Within PBEsol ΔSCF on r2SCAN+rVV10 geometries, an O atom (in C2H4O2; bonded to H and C) of reacted acetic acid (turned into C3H7O2 (with CH3 from the slab, on Si)) on trimethylsilylated α-cristobalite SiO₂(101) (2.4 OSiMe3/nm², 2.4 OH/nm²) (0.61 nm⁻² coverage) (remark: its lab check passed, but had no case like this; one of several forms of this termination; other products may be lower) is found to have a core-level O 1s binding energy (from the vacuum level of the adsorbate-free surface, calibrated to one measured line) of 537.54 eV and a core-level O 1s binding-energy shift (relative to the substrate's own line) of 0.31 eV.